DFT results

According to PBEsol+DMFT, Na2CrMoO4 [P2/m] has a largest paramagnetic-state d-shell local moment at long times of 2.886 μB and a largest instantaneous d-shell magnetic moment of 3.024 μB.

At the BEEF-vdW level, a neutral Ti vacancy (VTi) (site 3 of 3) in SrTi2O5 [C2] (48-atom host supercell) (remark: doubtful: the moment doesn't fit the electron count, so bands are partly filled on this k-mesh) shows a total spin magnetic moment of the cell of 0.986 μB and a max. atomic spin moment m_s of 0.589 μB.

At the DFT-PBEsol level, the (010) surface of Ta6W5Mo [Immm] (slab thickness = 13.6 Å) shows a WF of 4.84 eV.

According to DFT (r2SCAN), a substitutional Mg impurity at the Ag site (MgAg) in stannite Ag2CdGeSe4 [I-42m] (substituted fraction x = 1/8) has a substitutional energy of -1.62 eV.

According to hybrid DFT (HSE06), the (10-10) surface of Mg2MnPd3 [P-3m1] (slab thickness = 7.6 Å) (remark: not the ground state; doubtful: it includes the strain energy of another functional's geometry) has a specific surface energy of 1.36 J/m².

At the r2SCAN+rVV10 level, a substitutional Hg impurity at the Ga site (HgGa) (site 2 of 3) in GaAlO3 [Cm] (substituted fraction x = 1/9) shows a total spin magnetic moment of the cell of 1 μB and a max. atomic spin moment m_s of 0.228 μB.

At the AM05 level, a substitutional Ni impurity at the Pd site (NiPd) in Y2PdAs2 [P63mc] (substituted fraction x = 1/8) (remark: doubtful: it includes the strain energy of another functional's geometry) shows a substitutional energy of 0.27 eV.

According to r2SCAN+D3(BJ)+SOC, the (110) surface of RhAuCuZn [F-43m] (slab thickness = 4.3 Å) has a specific surface energy of 1.86 J/m².

According to hybrid DFT (HSE06), RbNa2AuO2 [Pnnm] has a computed largest eigenvalue gap in the neighborhood of the Fermi level of 3.522 eV and a computed gap between the highest occupied and lowest unoccupied levels of 3.522 eV.

According to hybrid DFT (HSE06), Co5IrCu2Al6 [Pm] has a computed energy band gap of 0.00 eV.

At the HSEsol level, the (10-11) surface of Ag4In [R-3m] (slab thickness = 7.7 Å) shows a WF of 4.07 eV.

According to BEEF-vdW, the (100) surface of CeS2 [P4/nmm] (12.0 Å film) (remark: doubtful: it includes the strain energy of another functional's geometry) has a specific surface energy of 0.33 J/m².